DFT results

According to HSE06, Al replacing Y (Al_Y) in C-type Y2O3 (in its lowest form at each charge) (remark: the supercell may bias an open shell's anisotropy; unreliable, as a carrier is only weakly bound; not checked against measurements) has an algebraically smallest eigenvalue of Pij, the elastic dipole tensor, in the -1 charge state with EF at the valence-band edge (positive if the crystal expands) of -12.0 eV, a second-largest principal value of the elastic dipole tensor Pij at q = -1 with the Fermi level at the valence band edge (positive sign for expansion) of -8.9 eV and a largest elastic dipole eigenvalue at charge -1, Fermi energy at the valence-band maximum (positive if the lattice expands) of -6.0 eV.

According to rev-vdW-DF2, adsorbed CH2NC on Mo(110) has a q_Bader(ads) of -1.32 e, a work function shift on adsorption at 1 adsorbate per 1.12 nm² of -0.23 eV and a maximum harmonic vibrational wavenumber of the adsorbate of 3030 1/cm.

According to rev-vdW-DF2//r²SCAN+rVV10, the reaction O-H* + Hf(NMe2)4 → O-Hf(NMe2)3* + HNMe2 (Hf(NMe2)4 = tetrakis(dimethylamido)hafnium) on amorphous Ta2O5 with 4.7 OH/nm² (1.27 nm² cell) (remark: not checked against measurements; one patch of a glass that a learned potential made; the slab has a lower form) has a ΔE_rxn (separated reactants → adsorbed products) of -2.35 eV, a ΔEr for non-interacting reactants going to non-interacting products of -1.60 eV and an energy required to desorb the gaseous product of 0.75 eV.

At the scalar-relativistic CCSD(T) level, an isolated neutral Ga–W atom pair (lowest electronic state found, relative to the separate atoms) (remark: not checked against measurements) shows a potential energy of interaction with the atoms 0.9 Å apart of 273.0 eV.

According to r²SCAN on r²SCAN+rVV10 geometries, a Mo atom (in Cl2MoO2; bonded to 2 O and 2 Cl, and to Cl of the surface) of reacted MoO2Cl2 (turned into Cl3MoO2 (with Cl from the slab, on Si)) on Cl-covered Si(100)-p(2×1) with all dimers doubly occupied (one Cl per dimer Si) (coverage 0.85 per nm²) (remark: other products may be lower; less sure, as electrons probably drifted into a level that the hole pulls down) has a Bader atomic charge q(Mo) in the core-hole final state, hole charge counted of 2.02 e and a Bader electron gain ΔN of the adsorbate in response to core ionization (overestimates the transferred charge) of 0.93.

At the HSE06 on r²SCAN geometries level, an In atom (bonded to 6 O; 3.68 Å from the defect) at interstitial H (charge +1; as a hydroxyl; nearest metals Ga at 2.4 Å, In at 2.7 Å, In at 2.8 Å, Ga at 3.1 Å and Ga at 3.3 Å) in amorphous In-Ga mixed oxide with a molar In-to-Ga ratio of 1:1 (remark: such values missed their lab check, which had only other elements; a learned potential made the glass) shows a ¹¹⁵In quadrupole coupling C_Q (eQV_zz/h) of 270 MHz.

At the PBE0-D3(BJ)//ωB97X-D3(BJ) level, the electron-induced heterolytic cleavage SnO(OH) → Sn(OH)⁺ + O⁻ in the gas phase (remark: not checked against measurements) shows a minimum energy thermochemically required for the reaction at 0 K of 8.88 eV.

According to r²SCAN, a single N-for-O substitution in a low-density model of amorphous InGaZnO4 at 5.53 g/cm³ (at an O site originally bonded to Ga at 1.85 Å, Zn at 1.87 Å, Zn at 1.97 Å) (remark: a learned potential made the glass; not checked against measurements, and a related check on crystals missed; a single hole may be bound too weakly; one site in one model; in a larger cell the conduction band may take its electrons) has an effective Hubbard correlation energy U of the defect of 1.18 eV.